Computed values

Calculations on iridium platinum germanide (IrPtGe₂) (Pmc2₁, orthorhombic) (biaxially strained by -1.2% in the (010) plane) with DFT-PBE yield a maximum distance from Ge to its first-shell neighbors of 2.987 Å and a strain component in the direction normal to (010) of 1.298 %. With DFT-PBE, we obtain for SnGe₃HfSiN₈ (Pm, monoclinic) (+1.5% [100] uniaxial strain) a maximum distance from Ge to its first-shell neighbors of 1.938 Å and a mean ε_trans of -0.454 %. Calculations on CoCuGeSi (Pmc2₁, orthorhombic) with DFT-PBEsol yield a maximum distance from Ge to its first-shell neighbors of 2.725 Å. Calculations on GeSi₅C₅Sn (Pm, monoclinic) (biaxially strained by +1% in the (001) plane) with DFT-PBEsol yield a maximum distance from Ge to its first-shell neighbors of 2.476 Å and a strain component in the direction normal to (001) of -0.479 %. Calculations on CoNi₃GeSi₃ (Pm, monoclinic) (biaxially strained by +2% in the (010) plane) with DFT-r2SCAN yield a maximum distance from Ge to its first-shell neighbors of 2.644 Å and a strain component in the direction normal to (010) of -3.320 %. With DFT-PBE, we obtain for ZnGePAs (I2₁2₁2₁, orthorhombic) (-2% [010] uniaxial strain) a maximum distance from Ge to its first-shell neighbors of 2.453 Å and a mean ε_trans of 0.637 %. Calculations on GeO₂ (C2/c, monoclinic) (biaxially strained by -0.8% in the (001) plane) with DFT-PBE yield a maximum distance from Ge to its first-shell neighbors of 1.770 Å and a strain component in the direction normal to (001) of 0.352 %. Calculations on MgGeO3 (C2/m) (+1.5% biaxial strain in the (001) plane) with DFT-PBEsol yield a maximum distance from Ge to its first-shell neighbors of 1.744 Å and a strain component in the direction normal to (001) of -1.345 %. Calculations on Si7C3Ge4 (Imm2) with DFT-PBEsol yield a maximum distance from Ge to its first-shell neighbors of 2.333 Å. Calculations on SnGeO4 (Pmn21) with DFT-PBEsol yield a maximum distance from Ge to its first-shell neighbors of 1.962 Å. Calculations on orthorhombic ZnGeN2 (Pna21) with DFT-PBEsol yield a maximum distance from Ge to its first-shell neighbors of 1.870 Å. With DFT-PBEsol, we obtain for La2Mn3Ir3Ge4 (P2/m) (-1.5% biaxial strain in the (001) plane) a maximum distance from Ge to its first-shell neighbors of 2.537 Å and a strain component in the direction normal to (001) of 1.189 %. With DFT-PBE, we obtain for GeSi₅N₈ (Pm, monoclinic) (biaxially strained by -3.6% in the (001) plane) a maximum distance from Ge to its first-shell neighbors of 1.827 Å and a strain component in the direction normal to (001) of 2.570 %. With rev-vdW-DF2, we obtain for Ge₄SSe₃ (Pm, monoclinic) (-1.5% [010] uniaxial strain) a maximum distance from Ge to its first-shell neighbors of 2.610 Å and a mean ε_trans of 0.659 %. Calculations on ZrTiSiGe (Pmm2, orthorhombic) with DFT-PBEsol yield a maximum distance from Ge to its first-shell neighbors of 2.990 Å. Calculations on Pd2GeSi (Pmn21) (-0.75% biaxial strain in the (001) plane) with DFT-r2SCAN yield a maximum distance from Ge to its first-shell neighbors of 2.838 Å and a strain component in the direction normal to (001) of 0.800 %. Calculations on GeSi₄ (Cm, monoclinic) (biaxially strained by -1% in the (100) plane) with DFT-PBE yield a maximum distance from Ge to its first-shell neighbors of 2.427 Å and a strain component in the direction normal to (100) of 0.512 %. Calculations on Mg₂SnGeO₆ (Cm, monoclinic) (biaxially strained by +0.8% in the (100) plane) with DFT-PBEsol yield a maximum distance from Ge to its first-shell neighbors of 1.865 Å and a strain component in the direction normal to (100) of -0.811 %. With rev-vdW-DF2, we obtain for Mg₃GeO₄ (Cm, monoclinic) (biaxially strained by +1.5% in the (010) plane) a maximum distance from Ge to its first-shell neighbors of 1.901 Å and a strain component in the direction normal to (010) of -0.658 %. With DFT-PBE, we obtain for HfGeZr₂O₈ (P1, triclinic) (-1.5% [100] uniaxial strain) a maximum distance from Ge to its first-shell neighbors of 1.949 Å and a mean ε_trans of 0.414 %. Calculations on WGeSi (C2/m, monoclinic) (biaxially strained by -2.4% in the (010) plane) with DFT-r2SCAN yield a maximum distance from Ge to its first-shell neighbors of 2.699 Å and a strain component in the direction normal to (010) of 1.341 %. Calculations on platinum germanide (Pt₂Ge₃) (Pnma, orthorhombic) (+1.6% [001] uniaxial strain) with DFT-r2SCAN yield a maximum distance from Ge to its first-shell neighbors of 2.637 Å and a mean ε_trans of -0.608 %. Calculations on GeSn₅N₈ (Pm, monoclinic) (biaxially strained by +2% in the (001) plane) with DFT-PBE yield a maximum distance from Ge to its first-shell neighbors of 1.989 Å and a strain component in the direction normal to (001) of -1.750 %. With DFT-PBE, we obtain for PtNiGeSi (P2₁/m, monoclinic) (+1% [100] uniaxial strain) a maximum distance from Ge to its first-shell neighbors of 2.636 Å and a mean ε_trans of -0.392 %. Calculations on SnSi₃Ge₄ (Amm2, orthorhombic) (-1.2% [010] uniaxial strain) with DFT-PBEsol yield a maximum distance from Ge to its first-shell neighbors of 2.570 Å and a mean ε_trans of 0.271 %. With DFT-r2SCAN, we obtain for GeSi₇ (Pm, monoclinic) (-2.4% [001] uniaxial strain) a maximum distance from Ge to its first-shell neighbors of 2.405 Å and a mean ε_trans of 0.446 %. With DFT-r2SCAN, we obtain for Si₂GeO₆ (C222, orthorhombic) (biaxially strained by -1% in the (001) plane) a maximum distance from Ge to its first-shell neighbors of 1.725 Å and a strain component in the direction normal to (001) of 1.220 %. Calculations on Ni₂GeSi (Pmc2₁, orthorhombic) (-3% [100] uniaxial strain) with DFT-PBEsol yield a maximum distance from Ge to its first-shell neighbors of 2.411 Å and a mean ε_trans of 1.308 %. Calculations on Sr₆SiGeO₂ (Pmma, orthorhombic) (biaxially strained by +1.6% in the (001) plane) with DFT-PBE yield a maximum distance from Ge to its first-shell neighbors of 3.337 Å and a strain component in the direction normal to (001) of -0.857 %. With DFT-PBE, we obtain for palladium nickel germanide (PdNiGe₂) (Pmn2₁, orthorhombic) a maximum distance from Ge to its first-shell neighbors of 2.929 Å. With DFT-r2SCAN, we obtain for ZrTi3Si2Ge2 (Pm) (-1.5% biaxial strain in the (001) plane) a maximum distance from Ge to its first-shell neighbors of 2.851 Å and a strain component in the direction normal to (001) of 1.413 %. Calculations on HfZrGe₄Si₂O₁₆ (C2/m, monoclinic) (biaxially strained by -0.75% in the (001) plane) with DFT-PBEsol yield a maximum distance from Ge to its first-shell neighbors of 1.914 Å and a strain component in the direction normal to (001) of 0.811 %.